Computed values

According to HISS + transition-state theory with a kT/h prefactor, a-HfO2/a-In2O3 interface with a nearby oxygen vacancy (0.3 Å into the amorphous In2O3 from interface 2, total charge 0, reaction: the O vacancy + H2 → 2 H on its cations) (remark: one path at one site in one model; not checked against measurements) has a log10 of the zero-point-corrected reverse rate per second (at 125 °C) of -0.8 and a log10 of the zero-point-corrected reverse rate per second (at 400 °C) of 5.0. According to PBEsol ΔSCF on r2SCAN+rVV10 geometries, a C atom (bonded to 3 H and C; C-C 1.52 Å) of intact adsorbed SiMe3(NEt2) on Ru(0001), with a quarter layer of O in hcp hollows (2×2) (coverage 0.99 per nm²) (remark: not checked against measurements; the hole is probably overscreened in this small cell) has a core-level C 1s binding-energy shift (relative to C bonded to 3 H and C in gaseous SiMe3(NEt2), after adding the adsorbate-free surface's work function) of -0.02 eV. According to CCSD(T)//ωB97X-D3(BJ), the Ir(CO)2 + Cl channel of gas-phase IrCl(CO)2 dissociation (remark: not checked against measurements; includes a large, rough spin-orbit shift) has a bond dissociation energy at 0 K of 3.93 eV. At the r2SCAN+rVV10 level, the etch step (*O)2SiF2 + HCl(g) + H2O(g) → (*O)SiClF2 + *OH + H2O(g) (HCl breaking the Si-O back bond, with H2O as the proton's relay; once the site has reacted with 1 HF) on OH-covered SiO2 (101) surface (α-cristobalite model) with 4.9 (Si-O)3Si-OH groups per nm² (A = 1.63 nm² per surface cell) shows a zero-point correction to the reaction energy (from the separated reactants to the separated products) of 0.13 eV. According to optB88-vdW//r2SCAN+rVV10, the reaction SiMe3(NMe2) → C5H14NSi* + H* (by C-H scission; SiMe3(NMe2) = (dimethylamino)trimethylsilane) on clean CoSi2(111) terminated by a Si-Co-Si trilayer (slab cell with a surface area of 1.10 nm²) (remark: not checked against measurements) has a reaction energy (from the separated reactants to the adsorbed products) of -0.85 eV. At the DFT-PBEsol level, the band of the umbrella of CH3 bonded to N (mixed with the antisymmetric deformation of CH3 bonded to N; 3 modes per cell) at the reacting site after the step Si-H* + Hf(NEtMe)4 → Si-Hf(NEtMe)3* + HNEtMe on fully H-covered Si(111) surface (one terminal H per first-layer Si) (A_cell = 1.2 nm²) (remark: the product may have lower forms) shows a harmonic wavenumber (intensity-weighted mean) of 1379 cm-1. At the r2SCAN with spin–orbit coupling level, the lutetium osmium silicide LuOs2Si2 in #139 (remark: not checked against measurements) shows a Fermi surface area summed over both spins of 24.3 Å⁻², a mean Fermi velocity of 5.05 ×10⁵ m/s and a density of states at the Fermi level of 0.537 states/(eV atom). At the harmonic transition-state theory on r2SCAN+rVV10//rev-vdW-DF2 level, the reaction Ni(tmeda)Cl2* → NiCl2* + tmeda* on Si-terminated NiSi2(111) (tmeda: tetramethylethylenediamine) (remark: the same calculation in rev-vdW-DF2 missed its lab check on barriers; may be bound too weakly, as this method favours another spin; the path may rise further; a lower path, on which other bonds change too, may exist; it probably has a faster way to split; only an estimate, as no saddle converged) shows a log10 of the forward rate constant in s⁻¹ (200 °C) of 1.8, a log10 of the forward rate constant in s⁻¹ (300 °C) of 3.5, a log10 of the forward rate constant in s⁻¹ (400 °C) of 4.8, a log10 of the backward rate constant in s⁻¹ (300 °C, per site at unit coverages) of -2.2 and a log10 of the reaction probability per collision from the gas (300 °C) of -1.8. At the RPBE level, a single Mo adatom on Cu(100) with Mo in a quarter of its top layer (remark: not checked against measurements; the added element's arrangement is assumed) shows a barrier for exchange with a surface atom of 0.232 eV. According to HSE06 on r2SCAN geometries, an O atom (bonded to 3 In and 1 Ga; 3.80 Å from the defect) at interstitial H (charge +1; as a hydroxyl; nearest metals Ga at 2.4 Å, Ga at 2.5 Å, In at 2.5 Å, In at 2.6 Å and Ga at 3.1 Å) in amorphous InGaO_x (In/Ga = 1/1) (remark: such values missed their lab check; a learned potential made the glass) has a quadrupole coupling C_Q of ¹⁷O of -1.30 MHz. At the B2GP-PLYP-D3(BJ)//ωB97X-D3(BJ) level, dissociative electron attachment to gas-phase GaHF2 yielding GaF2⁻ + H (remark: not checked against measurements) shows a thermochemical threshold energy at 0 K of 0.50 eV. According to DFT-PBEsol, the scandium rhodium carbide Sc3RhC4 in #71 (relaxed using the r2SCAN functional, a the shortest axis and c the longest) (remark: the lattice has imaginary phonons at 295 K in one or more functionals) has a ballistic conductance per area (across the (001) plane) of 0.135 ×10¹⁵ S/m², a ballistic conductance per area (across the (100) plane) of 0.523 ×10¹⁵ S/m², a ballistic conductance per area (across the (010) plane) of 0.563 ×10¹⁵ S/m², a ballistic conductance per area (across the (110) plane) of 0.525 ×10¹⁵ S/m², a ballistic conductance per area (across the (101) plane) of 0.507 ×10¹⁵ S/m² and a ballistic conductance per area (across the (011) plane) of 0.536 ×10¹⁵ S/m².